First-principles data

In3Cu2Au3Pd [#189] by HSE06 hybrid DFT → computed band gap 0.0 eV
AlBNP [#156], (11-20)-oriented surface, 4.7 Å film by DFT (PBEsol) → electron affinity 4.1 eV
Sr6TeSe2I6 [C2/m] by rMS-RPBEl (remark: doubtful: it includes the strain energy of another functional's geometry) → formation energy -1.8 eV per atom
Zr2TiVC4 [R3m], (11-20) surface, 4.7 Å film by DFT (PBEsol) → density of states within about 0.2 eV of the Fermi level 0.426 states/eV per atom
W2MoNb2Ta [#12] by r2SCAN meta-GGA → formation energy -0.1 eV per atom
In3Bi3S8 [R-3m] by DFT (PBEsol) → volume 26 Å³ per atom
magnesium orthosilicate [#164], bromine at the oxygen position (Br_{O}) (site 1 of 2), 1 in 24 by optB86b-vdW (remark: doubtful: it includes the strain energy of another functional's geometry) → substitution energy 9.7 eV
GaInLi2Se4 [#82], neutral antisite gallium on the lithium sublattice (Ga_{Li}) (site 1 of 2), 40-atom cell, from the pure elements by r2SCAN meta-GGA → formation energy 3.3 eV
AlB2-type chromium diboride, titanium at the chromium position (Ti_{Cr}), 1 in 8 by HISS → density of states within about 0.4 eV of the Fermi level 0.159 states/eV per atom, spin polarisation near the Fermi level 13.69 %, net spin moment of the cell 16.48 μB, largest spin moment on one atom 2.602 μB
Sn4GeSe10 [#12], two-dimensional (2D) nanosheet, 1 layer by DFT-LDA → cleavage energy 0.2 J/m²
Al2Ru [#70] by PET-OMat-S+D3(BJ) (machine-learned potential) → formation energy -0.7 eV per atom
Ni3Ga7 [Im-3m], Fe substituting for Ni, 1 in 12 by HSE06 hybrid DFT → substitution energy 2.8 eV